DFT results

Formula, Symmetry, Case, Method, Remark, ¹¹⁵In isotropic hyperfine constant [MHz], Anisotropic ¹¹⁵In hyperfine interaction constant b (A∥ = a + 2b) [MHz]
cubic indium phosphide, No. 216, "Fe at the In position, charge -1, spin 2, about D2d symmetry, nucleus: In with 4 P at 2.54 to 2.57 Å, 4.12 Å from the atom with the most spin, mean of 4 alike", HSE06, the isotropic part lacks core polarization, 24.4, 1.28
bixbyite indium oxide, -, "complex formed by Mg at the In position and N at the O position, charge +2, spin 1, on the In site with 6 O at a mean 2.19 Å, about C1 symmetry, nucleus: In with 5 O at 2.10 to 2.18 Å and 1 N at 2.51 Å, 2.51 Å from the atom with the most spin", r2SCAN on HSE06 geometries, the isotropic part lacks core polarization, -5.16, 6.26